## BaZnCdO3 [Imm2]
TASK results
computed band gap: 2.08 eV

## monoclinic In4HfO8 [No. 12]
DD-RSH-CAM results
computed min. direct gap: 4.585 eV

## tetragonal Mo3IrPt2 [No. 123]
HSE06 hybrid DFT results
computed band gap: 0.00 eV

## monoclinic AlGaS3 [No. 9]
PET-OMat-S+D3(BJ) (machine-learned potential) results
K0: 39 GPa